Simulation summary

At the PBEsol level, O-site Si (Si_O) (next to 3 Ga) in IGZO in R3m, #160 (1 out of 28) shows a ΔE_sub of 6.18 eV. According to r2SCAN, W-site Ta (Ta_W) in Al5NbTiW in P4/mmm, #123 (1 out of 4) has a ΔE_sub of -1.02 eV. At the PET-OMat-S (machine-learned potential) level, Al-site Zr (Zr_Al) in AlCo2Si2 in P-3m1, #164 (1 out of 9) shows a ΔE_sub of 0.82 eV. At the PET-OMat-S (machine-learned potential) level, Pt substituting for Au (next to 10 Au and 2 Ni) in NiAu7 in Fm-3m (1 in 28) shows a ΔE_sub of -0.03 eV.